DFT results

We ran DFT-HSE06 on a B dopant on a Zr site in tetragonal ZrO₂ (using elemental reference phases for the atomic chemical potentials) (remark: a hybrid suits this metal reservoir poorly; not checked against measurements) and found that its formation energy with Fermi level in mid gap is 5.77 eV, its most stable charge with Fermi level in mid gap is -1 e, its formation energy with Fermi level at valence band top (charge +3) is 1.71 eV and its formation energy with Fermi level at valence band top (charge -1) is 8.64 eV.

We ran rev-vdW-DF2 with HSE06 band edges on the Mo interstitial in AlSb (aluminum antimonide) (using elemental reference phases for the atomic chemical potentials) (remark: a lower state may be missing; not checked against measurements) and found that its formation energy with Fermi level in mid gap is 2.78 eV and its most stable charge with Fermi level in mid gap is 0.00 e.

We ran DFT-HSE06 on interstitial Zn in wurtzite BeO in P63mc (with the pure elements as reservoirs) (remark: a lower state may be missing; the guest may have taken a host atom's site; not checked against measurements) and found that its formation energy with Fermi level in mid gap is 8.63 eV, its most stable charge with Fermi level in mid gap is 2 e, its formation energy with Fermi level at valence band top (charge +2) is -0.94 eV, its formation energy with Fermi level at valence band top (charge +1) is 4.71 eV and its formation energy with Fermi level at valence band top (charge 0) is 10.84 eV.

When the W interstitial in zincblende BN (using elemental reference phases for the atomic chemical potentials) is calculated with DFT-HSE06 (remark: a lower state may be missing; not converged with the cell's size; a hybrid suits this metal reservoir poorly; not checked against measurements), the formation energy with Fermi level in mid gap is 19.22 eV, the most stable charge with Fermi level in mid gap is 0.00 e, the formation energy with Fermi level at valence band top (charge +2) is 14.91 eV, the formation energy with Fermi level at valence band top (charge +1) is 16.80 eV, the formation energy with Fermi level at valence band top (charge 0) is 19.22 eV and the formation energy with Fermi level at valence band top (charge -2) is 30.10 eV.

We ran rev-vdW-DF2 with HSE06 band edges on the Zn interstitial in Cu₂O (copper oxide) in Pn3̄m, No. 224 (using elemental reference phases for the atomic chemical potentials) (remark: a lower state may be missing; not checked against measurements) and found that its formation energy with Fermi level in mid gap is 1.81 eV and its most stable charge with Fermi level in mid gap is 0.00 e.

We ran DFT-HSE06 on the Ru interstitial in 2H-MoSe₂ (using elemental reference phases for the atomic chemical potentials) (remark: a lower state may be missing; a hybrid suits this metal reservoir poorly; not checked against measurements) and found that its formation energy with Fermi level in mid gap is 3.07 eV, its most stable charge with Fermi level in mid gap is 0.00 e, its formation energy with Fermi level at valence band top (charge +2) is 2.02 eV, its formation energy with Fermi level at valence band top (charge +1) is 2.47 eV, its formation energy with Fermi level at valence band top (charge 0) is 3.07 eV and its formation energy with Fermi level at valence band top (charge -1) is 4.03 eV.

We ran DFT-HSE06 on a Pb dopant on a Sn site in tetragonal SnO (using elemental reference phases for the atomic chemical potentials) (remark: an unsure finite-size correction; not checked against measurements) and found that its formation energy with Fermi level in mid gap is 0.28 eV, its most stable charge with Fermi level in mid gap is 0.00 e and its formation energy with Fermi level at valence band top (charge 0) is 0.28 eV.

When a Cd dopant on a Si site in β-Si₃N₄ (using elemental reference phases for the atomic chemical potentials) is calculated with DFT-HSE06 (remark: not checked against measurements), the formation energy with Fermi level in mid gap is 5.60 eV, the most stable charge with Fermi level in mid gap is -2 e, the formation energy with Fermi level at valence band top (charge -1) is 9.92 eV and the formation energy with Fermi level at valence band top (charge -2) is 11.37 eV.